At the PET-OMat-S (machine-learned potential) level, Al$_2$Zn$_3$Y (P6/mmm) shows an elastic stiffness coefficient c$_{44}$ of 35.13 GPa, a ν (Hill average) of 0.296, a longitudinal wave velocity of the polycrystalline aggregate of 4.801 km s⁻¹, a transverse sound velocity v$_t$ of the polycrystalline aggregate of 2.582 km s⁻¹ and an elastic Debye temperature θ$_D$ of 328.4 K.